DFT results

Within r²SCAN+rVV10, dicobalt hexacarbonyl tert-butylacetylene adsorbed on Ru(0001), with a quarter layer of O in hcp hollows (2×2) (coverage 0.57 × 10¹⁴ cm⁻², molecular state) (remark: partly dissociated, with a bond stretched by over 18%; at best metastable, as a reacted form is lower in r2SCAN+rVV10; a bond of the surface opens) is found to have an adsorbate charge state from Bader charge analysis (net charge, electron gain negative) of -0.86 e and a ΔΦ of -0.01 eV.
Within r²SCAN+rVV10, CF4 adsorbate on a fluorinated α-Al2O3(0001) slab, 15.3 bridging F atoms/nm² (coverage 0.73 × 10¹⁴ cm⁻², molecular state) is found to have an adsorbate charge state from Bader charge analysis (net charge, electron gain negative) of 0.00 e and an adsorption-induced vacuum level shift of -0.01 eV.
Within r²SCAN+rVV10, NF3 adsorbed on bare Rh(111) (coverage 1.01 per nm², intact) (remark: at best metastable, as a reacted form is lower in r2SCAN+rVV10) is found to have an adsorbate charge state from Bader charge analysis (net charge, electron gain negative) of -0.16 e and a ΔΦ of -0.12 eV.
CCHCHCCCHCC adsorbed on the Ir (211) facet was studied in rev-vdW-DF2, where its sum of net atomic Bader charges over the adsorbate equals -1.04 e, its ΔWF on adsorption, 1.09 nm² per adsorbate equals -0.73 eV and its largest harmonic frequency of the adsorbed species equals 3087 cm-1.
Mo(NtBu)2(NMe2)2 adsorbed on amorphous SiO2 with 4.1 Si-CH3 per nm² (coverage 0.34 × 10¹⁴ cm⁻², molecular state) was studied in r²SCAN+rVV10 (remark: one small patch, and a learned potential made the glass), where its adsorbate charge state from Bader charge analysis (net charge, electron gain negative) equals 0.02 e and its adsorption-induced vacuum level shift equals 0.01 eV.
Within r²SCAN+rVV10, pyrrole adsorbed on bare Mo(110) (coverage 0.89 × 10¹⁴ cm⁻², molecular state) is found to have an adsorbate charge state from Bader charge analysis (net charge, electron gain negative) of -1.02 e and a ΔΦ of -0.95 eV.
Within r²SCAN+rVV10, CF3COOH adsorbed on Si(100)-(2×1), with one Cl on each dimer atom (coverage 0.85 per nm², intact) (remark: at best metastable, as a reacted form is lower in r2SCAN+rVV10) is found to have an adsorbate charge state from Bader charge analysis (net charge, electron gain negative) of -0.03 e and an adsorption-induced vacuum level shift of 0.44 eV.
Within rev-vdW-DF2, Ti(NH)F2 on N/Ti-terminated TiN(100) is found to have a sum of net atomic Bader charges over the adsorbate of -0.41 e, a ΔWF on adsorption, 1.07 nm² per adsorbate of 0.62 eV and a largest harmonic frequency of the adsorbed species of 3436 cm-1.